Simulation summary

rev-vdW-DF2//r2SCAN+rVV10 gives the reaction O-H* + SiMe(OMe)3 + MeNH2 → O-SiMe(OMe)2* + MeOH + MeNH2 (first ligand exchange) on α-cristobalite SiO2(101) surface with 4.9 single silanol groups/nm² (calculated in a cell of 1.63 square nanometers) (remark: not checked against measurements) an E_co-ads (both molecules, before reaction), negative if bound of -1.79 eV, a reaction energy from separated reactants to separated products of -0.54 eV, an energy of the separated products relative to the separated reactants for the best site identified of -0.78 eV, a net energy change for adsorption plus surface reaction, starting from separated reactants and excluding product desorption of -1.59 eV and a combined desorption energy of both gaseous products of 1.04 eV.